Simulation summary

ZnGa₆Al (space group P4/mmm), at 10 GPa
functional: r²SCAN
D_calc: 7.012 g/cm³
mean nearest-neighbour distance: 2.766 angstrom
⟨d⟩ from the Zn site to its 12 NNs: 2.766 angstrom

Lu₃O₈ (space group P6̄2m)
functional: PBEsol
D_calc: 7.093 g/cm³
mean nearest-neighbour distance: 2.058 angstrom
unit-cell parameter a: 6.820 angstrom
c-axis lattice parameter: 3.795 angstrom
⟨d⟩ from the Lu site to its 6 NNs: 2.149 angstrom

TaMo15 (space group Pm-3m)
functional: r²SCAN
D_calc: 10.68 g/cm³
mean nearest-neighbour distance: 2.727 angstrom
unit-cell parameter a: 6.317 angstrom
⟨d⟩ from the Ta site to its 8 NNs: 2.751 angstrom

RuNi₂Cu₅ (space group C2/m)
functional: r²SCAN
D_calc: 9.562 g/cm³
mean nearest-neighbour distance: 2.504 angstrom
unit-cell parameter a: 8.193 angstrom
length of lattice vector b: 3.549 angstrom
c-axis lattice parameter: 7.120 angstrom
angle between the a and c axes of the conventional cell: 115.9 °

anatase-type ZrO2 (space group I41/amd)
functional: PBEsol
D_calc: 4.796 g/cm³
mean nearest-neighbour distance: 2.067 angstrom
unit-cell parameter a: 4.001 angstrom
c-axis lattice parameter: 10.66 angstrom
minimum Zr–neighbor distance d_min: 2.067 angstrom
lab value: ZrO2 (phase not stated): density = 6.1 g/cm³ (structural zirconia ceramic)

WSn₂S₄Se₂ (space group P3m1)
functional: r²SCAN+D3(BJ)
D_calc: 5.795 g/cm³
mean nearest-neighbour distance: 2.575 angstrom
unit-cell parameter a: 3.483 angstrom
c-axis lattice parameter: 19.30 angstrom
⟨d⟩ from the Sn site to its 6 NNs: 2.577 angstrom

Ag2CdPbO4 (space group P2/m)
functional: r²SCAN
D_calc: 8.838 g/cm³
mean nearest-neighbour distance: 2.280 angstrom
unit-cell parameter a: 5.886 angstrom
length of lattice vector b: 3.323 angstrom
c-axis lattice parameter: 6.304 angstrom
angle between the a and c axes of the conventional cell: 114.1 °

Na₂SnS₂Te (space group Imm2)
functional: HSE06
D_calc: 3.071 g/cm³
mean nearest-neighbour distance: 2.555 angstrom
unit-cell parameter a: 4.344 angstrom
length of lattice vector b: 13.00 angstrom
c-axis lattice parameter: 6.826 angstrom
⟨d⟩ from the Na site to its 4 NNs: 2.870 angstrom

Sb2S2Se (space group I41md)
functional: PBEsol
D_calc: 3.921 g/cm³
mean nearest-neighbour distance: 2.513 angstrom
unit-cell parameter a: 6.650 angstrom
c-axis lattice parameter: 14.81 angstrom
⟨d⟩ from the Sb site to its 4 NNs: 2.711 angstrom

YRh₂P₂ (space group P4/nmm)
functional: r²SCAN
D_calc: 7.453 g/cm³
mean nearest-neighbour distance: 2.494 angstrom
unit-cell parameter a: 4.100 angstrom
c-axis lattice parameter: 9.455 angstrom
mean first-shell distance ⟨R⟩ for the Rh site: 2.372 angstrom

V₂MoSe₆ (space group P6̄m2)
functional: r²SCAN+rVV10
D_calc: 5.832 g/cm³
mean nearest-neighbour distance: 2.505 angstrom
unit-cell parameter a: 3.326 angstrom
c-axis lattice parameter: 19.96 angstrom
⟨d⟩ from the Se site to its 3 NNs: 2.505 angstrom

CdMg₅ (space group P6̄2m)
functional: PBEsol
D_calc: 2.994 g/cm³
mean nearest-neighbour distance: 3.100 angstrom
unit-cell parameter a: 5.436 angstrom
c-axis lattice parameter: 5.070 angstrom
⟨d⟩ from the Mg site to its 12 NNs: 3.129 angstrom

Si₅C₃ (space group P4̄m2), at 6 GPa
functional: r²SCAN
D_calc: 3.181 g/cm³
mean nearest-neighbour distance: 1.973 angstrom
distance from silicon to the closest atom in its first coordination shell: 1.820 angstrom
distance from silicon to the furthest atom in its first coordination sphere: 2.590 angstrom
dilatation ΔV/V: -13.76 %

NbTiMoS6 (space group P3m1)
functional: r²SCAN+D3(BJ)
D_calc: 4.241 g/cm³
mean nearest-neighbour distance: 2.433 angstrom
unit-cell parameter a: 3.276 angstrom
c-axis lattice parameter: 18.08 angstrom
⟨d⟩ from the Nb site to its 6 NNs: 2.459 angstrom

TaVO₅ (space group Pmc2₁)
functional: r²SCAN
D_calc: 4.804 g/cm³
mean nearest-neighbour distance: 1.773 angstrom
unit-cell parameter a: 3.398 angstrom
length of lattice vector b: 11.94 angstrom
c-axis lattice parameter: 5.315 angstrom
⟨d⟩ from the V site to its 5 NNs: 1.830 angstrom

Mg₂Zn₅O₇ (space group Imm2), Imm2 order with 43% unlike pairs
functional: HSE06
D_calc: 4.833 g/cm³
mean nearest-neighbour distance: 1.975 angstrom
unit-cell parameter a: 3.243 angstrom
length of lattice vector b: 22.68 angstrom
c-axis lattice parameter: 4.555 angstrom